Simulation summary

ωB97X-D3(BJ) predicts that gaseous RhH2Cp(CO) has a μ of 2.27 D.

harmonic transition-state theory on rev-vdW-DF2 gives the bond scission of adsorbed SiFCH3 that gives CH3* and SiF* on Si-terminated WSi2(112) with the tetragonal crystal structure (remark: this method missed its lab check on barriers; the surface itself rearranges) a log10 of the backward rate constant in site⁻¹ s⁻¹ at 300 °C and unit coverages of 1.3.

RPBE on rescaled r²SCAN geometries predicts that a free-standing 1.9 nm thick (110) film of RuAl (Pm-3m) (9 atomic layers) (remark: this method missed its lab check on elements' work functions) has a workfunction ϕ of 4.59 eV.

DFT (r2SCAN) gives an O vacancy with added 2 H near the interface of amorphous SiO2 on amorphous InGaZnO4 (model 2) (2.3 Å into the amorphous InGaZnO4 from interface 1) (remark: one site in one model; includes a wider rearrangement of the stack; not checked against measurements) a binding energy of 2 H relative to free atoms (positive = bound), in charge state 0 before and after of 5.24 eV.

r²SCAN+rVV10 predicts that copper ad-atom on a single freestanding sheet of 2H-phase WSe2 (remark: not checked against measurements) has a neutral defect formation energy referenced to fcc Cu of 2.81 eV.

r²SCAN-D4//ωB97X-D3(BJ) gives the gas-phase DEA reaction TiClBr3 + e⁻ → TiBr3 + Cl⁻ (remark: not checked against measurements) a thermochemical threshold Eth(0 K) of 0.59 eV.

harmonic transition-state theory on optB88-vdW//rev-vdW-DF2 gives *CHNH2 → *CHNH + *H over W(110) (remark: the same calculation in rev-vdW-DF2 missed its lab check on barriers) a log10 kf(200 °C) in s⁻¹ of 6.6, a log10 kf(300 °C) in s⁻¹ of 7.7, a log10 kf(400 °C) in s⁻¹ of 8.6 and a log10 of the backward rate constant in site⁻¹ s⁻¹ at 300 °C and unit coverages of -3.2.

LC-ωPBE-D3(BJ)/SMD//B3LYP-D4 gives aqueous Ge-Si scission with OH⁻ as the etching species (Ge(SiH3)2(OH)-SiH3 cluster for SiGe) (direct mechanism with no adduct intermediate, 3 additional explicit waters, etchant concentration 1 mol/L) (remark: this method missed its lab check; the change with temperature is unreliable; ωB97M-V's barriers for Ge and SiGe are far above those from measured etch rates) a log10 of the Eyring rate constant per bond (s⁻¹) at 80 °C and 1 M etchant of -4.3.

r²SCAN+rVV10 gives the reaction BH2* → BH* + H* (decomposition of an adsorbed fragment; the group's H moves to a surface Si atom that is three or more bonds from its site, and its B atom bonds to a surface Si atom that is two bonds from its site) at the two atoms of one dimer (Si-BH2 and Si-H) on otherwise clean Si(001) surface in its 2×1 reconstruction under +1.5% in-plane strain (lateral cell area of 2.44 nm²) (remark: a bare dimer is flat rather than buckled in some state; on this stretched face a flat dimer may be lower; other bonds change too; the surface rearranged as it relaxed) a new H-Si bond length in the product of 1.49 angstrom and a new B-Si bond length in the product of 2.00 angstrom.

r²SCAN+rVV10 gives the reaction O(surface) + H2S(g) → S(surface) + H2O(g) on rearranged form of bare monoclinic HfO2(001), after replacing 2.8 O per nm² by S (A = 1.05 nm² per surface cell) (remark: not checked against measurements) a mean ΔE_rxn from zero up to this coverage of -0.28 eV and a mean ΔE_rxn from 0.9 nm⁻² up to this coverage of -0.24 eV.

r²SCAN+rVV10//rev-vdW-DF2 predicts that the reaction Ru(Cp)* → Ru(cyclo[CCHCHCHCH])* + H* on Ru(10-11) (remark: this method puts whole depositions too far uphill) has a surface reaction energy ΔE, each adsorbate in its own cell of -0.26 eV.

DFT-PBEsol predicts that the band of the scissor of NH2 bonded to Si (3 modes per cell) at the reacting site before the step N-H* + Si(nPr)Cl3 → N-Si(nPr)Cl2* + HCl on (0001) surface of β-Si3N4 bearing 6.0 NH2 and 6.0 NH per square nanometer (A_cell = 1.5 nm²) (remark: not checked against measurements) has an IR band intensity per simulation cell (electric field along the surface normal) of 84 km/mol.

optB88-vdW//rev-vdW-DF2 predicts that SiClF2 surface species on a CoSi2(111) slab with silicon termination (remark: the same calculation in rev-vdW-DF2 missed its lab check) has a formation energy ΔEf with respect to gaseous HF, SiH4, HCl and H2 of -4.41 eV.

r²SCAN+rVV10 predicts that In-doped rocksalt ZnO with In on 4.17% of cation sites and charge-compensating cation vacancies on 2.08% (unstressed, disorder represented by a single Zn45In2O48 quasirandom cell) has a volume/cation of 19.44 Å^3.

DD-PBE0 on HSE06 geometries predicts that Al on Ga's site next to interstitial O in InGaZnO4 (P2/m) (Ga and Zn ordered in rows, charge +1, spin 1/2, about Cs symmetry, nucleus: In with 6 O at 2.13 to 2.36 Å, 2.36 Å from the atom with the most spin) has a CQ(¹¹⁵In) of 214 MHz and a site spin magnetisation (Voronoi-cell integration) of -0.001 electrons.

harmonic transition-state theory on optB88-vdW//rev-vdW-DF2 gives the reaction Ti(HCl)(NH)Cl* → Ti(NH)Cl* + HCl* on N/Ti-terminated TiN(100) (remark: the same calculation in rev-vdW-DF2 missed its lab check on barriers; freeing the products takes more than this barrier; a reactant or product has no intact minimum) a log10 kf(200 °C) in s⁻¹ of 12.2, a log10 kf(300 °C) in s⁻¹ of 12.2 and a log10 kf(400 °C) in s⁻¹ of 12.3.